ordered SnS0.25Se0.625Te0.125 (Pm, monoclinic), lattice fixed to that of Ge8S2Se5Te by rev-vdW-DF2 => density of states within about 0.4 eV of the Fermi level 0.094 states/eV per atom
HfMo5N6 (C2/m) by DFT (PBE) => density of states within about 0.4 eV of the Fermi level 0.380 states/eV per atom
W2MoReS8 (Pmm2, orthorhombic) by DFT (PBE) => density of states within about 0.4 eV of the Fermi level 0.230 states/eV per atom
MgAgN (Pnma) by DFT (PBE) => density of states within about 0.4 eV of the Fermi level 0.162 states/eV per atom